DFT results

r²SCAN predicts that MgGeP2 (I-42d) has a vibrational frequency with the highest IR intensity of 375 cm^-1, an absolute infrared intensity of the most intense band of 735 km/mol, an infrared intensity sum of 1498 km/mol and a frequency of the highest polar LO mode of 419 cm^-1.
r2SCAN+rVV10 and r2SCAN predicts that Mo3 S4 Se4 W1 (P3m1, trigonal) has a vibrational frequency with the highest IR intensity of 293 cm^-1, an absolute infrared intensity of the most intense band of 148 km/mol, an infrared intensity sum of 253 km/mol and a frequency of the highest polar LO mode of 462 cm^-1.
r²SCAN predicts that Ag3InF6 (R-3c) has a vibrational frequency with the highest IR intensity of 415 cm^-1, an absolute infrared intensity of the most intense band of 322 km/mol, an infrared intensity sum of 1761 km/mol and a frequency of the highest polar LO mode of 468 cm^-1.
r²SCAN predicts that magnesium pyrovanadate (C2/m, monoclinic) has a vibrational frequency with the highest IR intensity of 644 cm^-1, an absolute infrared intensity of the most intense band of 2964 km/mol, an infrared intensity sum of 13729 km/mol and a frequency of the highest polar LO mode of 1032 cm^-1.
r2SCAN+rVV10 and r2SCAN predicts that ZnSeO3·H2O (P21/c) has a vibrational frequency with the highest IR intensity of 3409 cm^-1, an absolute infrared intensity of the most intense band of 1220 km/mol, an infrared intensity sum of 5503 km/mol and a frequency of the highest polar LO mode of 3575 cm^-1.
r2SCAN+U+rVV10 and HSE06 gives C$_{4}$H$_{6}$CoO$_{6}$ (P2$_{1}$/c, monoclinic) a vibrational frequency with the highest IR intensity of 3163 cm^-1, an absolute infrared intensity of the most intense band of 4532 km/mol, an infrared intensity sum of 10617 km/mol and a frequency of the highest polar LO mode of 3260 cm^-1.
r²SCAN predicts that As1 Mg1 P1 Si1 (Cc, monoclinic) has a vibrational frequency with the highest IR intensity of 470 cm^-1, an absolute infrared intensity of the most intense band of 344 km/mol, an infrared intensity sum of 1627 km/mol and a frequency of the highest polar LO mode of 498 cm^-1.
r2SCAN+rVV10 and r2SCAN predicts that SrCl$_{2}$·6H$_{2}$O (P321, trigonal) has a vibrational frequency with the highest IR intensity of 3516 cm^-1, an absolute infrared intensity of the most intense band of 5107 km/mol, an infrared intensity sum of 16218 km/mol and a frequency of the highest polar LO mode of 3679 cm^-1.